When hexagonal B3C3Sc in No. 193 is calculated with r2SCAN+rVV10, the crystallographic density D_x is 2.63 g/cm^3, the E_hull (compound itself excluded from the hull) is 68 meV/atom, the E_coh is 6.96 eV per atom and the density of states at the Fermi energy is 0.02 per eV per atom.

When tetragonal RhTa in No. 123 is calculated with GGA-PBEsol, the calculated band gap E_g is 0.00 eV. Experimentally, RhTa (phase not stated) has a band gap of 0 eV (a metal, no gap).

We ran r²SCAN on orthorhombic O2Rb2 in No. 71 and found that its crystallographic density D_x is 3.81 g/cm^3, its E_hull (compound itself excluded from the hull) is -93 meV/atom and its E_coh is 2.92 eV per atom. When O2Rb2 (Immm) is measured, the density is 3.8 g/cm³.

We ran PBE force theorem, Monte Carlo on Rh2FeIn in Fm-3m (transition: Curie) and found that its force-theorem Curie point is 520 K.